Within rVV10, Hg substituting for In (site 1 of 2) in MgIn2Se4 (I-4) (1 in 10) (remark: doubtful: the moment doesn't fit the electron count, so bands are partly filled on this k-mesh) is found to have a total spin moment m_s of the cell of 0.746 Bohr magnetons and a largest atomic spin magnetic moment of 0.062 Bohr magnetons. An indium substitutional on silicon in trigonal Mg2SiO4 (dimagnesium silicate) (P-3m1) (12.5% In substitution) was studied in SOGGA11, where its total spin moment m_s of the cell equals 0.999 Bohr magnetons and its largest atomic spin magnetic moment equals 0.205 Bohr magnetons. Within rVV10, a copper substitutional on tin in 2H-stannic sulfide (1-in-9 replacement) is found to have a total spin moment m_s of the cell of 0.920 Bohr magnetons and a largest atomic spin magnetic moment of 0.212 Bohr magnetons. Within PBEsol+SOC, a substitutional niobium dopant in hexagonal diamond elemental silicon (P6_3/mmc) (1-in-36 replacement) is found to have a total spin moment m_s of the cell of 0.993 Bohr magnetons, a largest atomic spin magnetic moment of 0.569 Bohr magnetons and a maximum on-site orbital magnetic moment (absolute value) of 0.015 Bohr magnetons. A neutral nitrogen monovacancy (next to 3 Ge and 1 Si) in rhombohedral ZrGe4SiN8 (R3m) (28 atoms/cell) was studied in r²SCAN (remark: doubtful: the moment doesn't fit the electron count, so bands are partly filled on this k-mesh), where its total spin moment m_s of the cell equals 0.562 Bohr magnetons and its largest atomic spin magnetic moment equals 0.072 Bohr magnetons. Sc substituting for V in YVO4 (I41/amd) (1 in 6) was studied in BEEF-vdW, where its total spin moment m_s of the cell equals 2.001 Bohr magnetons and its largest atomic spin magnetic moment equals 0.323 Bohr magnetons. Within r²SCAN, neutral antisite zinc on the tin sublattice in rhombohedral ordered Cd0.5Zn1.5SnO4 (R-3m) (28 atoms/cell) is found to have a total spin moment m_s of the cell of 2 Bohr magnetons and a largest atomic spin magnetic moment of 0.377 Bohr magnetons. Neutral hydrogen in an interstitial position in zinc-blende beryllium polonide (32 atoms/cell) was studied in rMS-RPBEl, where its total spin moment m_s of the cell equals 1 Bohr magnetons. An iridium substitutional on ruthenium in rhombohedral Na4RuH6 (R-3c) (1-in-4 replacement) was studied in HSE (remark: doubtful), where its total spin moment m_s of the cell equals 0.500 Bohr magnetons and its largest atomic spin magnetic moment equals 0.087 Bohr magnetons. Within DFT-LDA, a tantalum substitutional on lead in rock-salt lead monosulfide (1-in-16 replacement) (remark: doubtful: the moment doesn't fit the electron count, so bands are partly filled on this k-mesh) is found to have a total spin moment m_s of the cell of 0.633 Bohr magnetons and a largest atomic spin magnetic moment of 0.317 Bohr magnetons. A germanium substitutional on indium in a sheet of InSiTe3 (1-in-6 replacement) was studied in r²SCAN (remark: doubtful), where its total spin moment m_s of the cell equals 0.500 Bohr magnetons and its largest atomic spin magnetic moment equals 0.056 Bohr magnetons. An iron substitutional on molybdenum (next to 6 Te) in trigonal NbMo3Se4Te4 (P3m1) (8.33% Fe substitution) was studied in optPBE-vdW (remark: doubtful: the cells may differ in a second way, such as a distortion that only some of them made, so their differences needn't come from the stated change), where its total spin moment m_s of the cell equals 1.334 Bohr magnetons. A barium substitutional on potassium in tetragonal Rb2KNbO4 (I-42m) (1-in-4 replacement) was studied in sX-LDA (remark: doubtful), where its total spin moment m_s of the cell equals 0.492 Bohr magnetons and its largest atomic spin magnetic moment equals 0.046 Bohr magnetons. Within PBEsol+SOC, a palladium substitutional on nickel in rhombohedral HNiOF (R3m) (1-in-7 replacement) (remark: doubtful: the run may have ended in a false, metastable or unconverged electronic or spin state) is found to have a total spin moment m_s of the cell of 9.994 Bohr magnetons. Neutral antisite silver on the iron sublattice in hexagonal AgCuFe2O4 (P-6m2) (32 atoms/cell) was studied in r²SCAN+rVV10 (remark: doubtful: a missing or small moment may come from starting with too little spin, or none), where its total spin moment m_s of the cell equals 34.92 Bohr magnetons. Within vdW-DF-C09, H substituting for O (site 2 of 3) in CaSeO3 (P21/c) (1 in 24) is found to have a total spin moment m_s of the cell of 1 Bohr magnetons and a largest atomic spin magnetic moment of 0.401 Bohr magnetons. A bismuth substitutional on magnesium in rhombohedral MgSc2MoO6 (R3) (1-in-4 replacement) was studied in mBEEF, where its total spin moment m_s of the cell equals 9 Bohr magnetons and its largest atomic spin magnetic moment equals 2.337 Bohr magnetons. A nitrogen substitutional on oxygen (site 7 of 8) in monoclinic ordered Hf0.5Ti0.5GeO4 (Pm) (1-in-32 replacement) was studied in GGA-PBEsol, where its total spin moment m_s of the cell equals 1 Bohr magnetons and its largest atomic spin magnetic moment equals 0.662 Bohr magnetons. A neutral bismuth monovacancy in trigonal CaMn2Bi2 (P-3m1) (30 atoms/cell) was studied in rMS-RPBEl, where its total spin moment m_s of the cell equals 1 Bohr magnetons and its largest atomic spin magnetic moment equals 4.321 Bohr magnetons. A tin substitutional on antimony in tetragonal La2Cd2PSbO2 (P4mm) (1-in-4 replacement) was studied in AM05 (remark: doubtful), where its total spin moment m_s of the cell equals 0.333 Bohr magnetons and its largest atomic spin magnetic moment equals 0.086 Bohr magnetons. Within GGA-PBEsol, a palladium substitutional on germanium in hexagonal germanium(IV) oxide (1-in-9 replacement) is found to have a total spin moment m_s of the cell of 2 Bohr magnetons and a largest atomic spin magnetic moment of 0.743 Bohr magnetons. Within optPBE-vdW, a neutral zinc monovacancy (site 2 of 5) in monoclinic ordered Mg0.125Cd0.25Zn0.625O (Pm) (32 atoms/cell) (remark: doubtful: the moment doesn't fit the electron count, so bands are partly filled on this k-mesh) is found to have a total spin moment m_s of the cell of 1.754 Bohr magnetons and a largest atomic spin magnetic moment of 0.274 Bohr magnetons. S substituting for Si (11-fold site) in Fe3Al2Si3 (P-1) (1 in 12) was studied in r²SCAN+rVV10, where its total spin moment m_s of the cell equals 2 Bohr magnetons and its largest atomic spin magnetic moment equals 0.773 Bohr magnetons. A neutral Fe-on-S antisite in FeNi2S4 (I41/amd) (28-atom cell) was studied in HSE (remark: doubtful), where its total spin moment m_s of the cell equals 9.998 Bohr magnetons and its largest atomic spin magnetic moment equals 3.504 Bohr magnetons.